1. AgCoAl (I4mm), (110) surface, 12.2 Å film: DFT-LDA (remark: doubtful: it includes the strain energy of another functional's geometry) surface energy γ 1.9 J/m^2
2. body-centered cubic strontium, (311) face, slab thickness = 5.1 Å: PET-OMAD-S (machine-learned potential) surface energy γ 0.4 J/m^2
3. monoclinic ordered Mg0.25Cd0.5Zn0.25Te (Cm), (010) face, slab thickness = 11.5 Å: PBE+U (remark: doubtful: it includes the strain energy of another functional's geometry) surface energy γ 0.2 J/m^2
4. hexagonal ordered Sc0.5Al0.5N (P-6m2), (11-20) face, slab thickness = 3.5 Å: DFT-LDA surface energy γ 1.7 J/m^2
5. orthorhombic intermetallic Ti2TaAl3 (Pmmm), (110) face, slab thickness = 4.6 Å: GGA-PBEsol surface energy γ 2.0 J/m^2
6. SnGe3Te4 (Cm), (010) surface, 4.2 Å film: GGA-PBEsol surface energy γ 0.3 J/m^2
7. tetragonal As1 In3 Sb2 (I-4m2), (100) face, slab thickness = 6.9 Å: GGA-PBE surface energy γ 0.4 J/m^2
8. rhombohedral ordered SnS0.5Se0.5 (R-3m), (11-20) face, slab thickness = 4.1 Å: GGA-PBE surface energy γ 0.1 J/m^2